{"formula": "CdO", "sg": "Fm-3m", "xc": "LDA", "cell parameter a [angstrom]": 4.634, "experiment": "a = 4.69 Å"}
{"formula": "ClCrO", "sg": "Pmmn", "xc": "PBE+D3", "elastic constant C33 [GPa]": 27.2, "elastic constant C44 [GPa]": 11.5, "elastic constant C66 [GPa]": 43.9}